| Compound | Symmetry | Theory | Theoretical band gap [eV] | experiment |
|---|---|---|---|---|
| BiSiBO₅ | P3₁ | DFT-HSE06 | 5.22 | - |
| In₁₂Ga₁₁Si₂P₂₃ | P3m1 | DFT-HSE06 | 0.52 | - |
| Sr₂Ca₄OF₁₀ | R3̄m | DFT-r2SCAN | 5.34 | - |
| Zn₂₄Cr₇UN₃₂ | Cm | DFT-HSE06 | 2.09 | - |
| Y2Se3 | P-3m1 | r²SCAN+rVV10 | 1.94 | - |
| K₃Au₄Te₄ | P6₃/mmc | DFT-r2SCAN | 0.00 | - |
| Cd4Te3Se | P-43m | DFT-HSE06 | 1.44 | - |
| CrTi₄O₁₁ | P2₁/m | DD-r²SCANH | 2.50 | - |
| La₂PtSe₂ | Pnma | r²SCAN+rVV10 | 0.82 | - |
| beta-digallium triselenide | Cc | DFT-HSE06 | 2.12 | band gap = 1.98 eV (β, 300 K, indirect, optical absorption) |
| Ru₂W₃O₁₂ | Cmm2 | DFT-r2SCAN | 0.00 | - |
| LiZnAlS3 | P21 | DFT-HSE06 | 4.44 | - |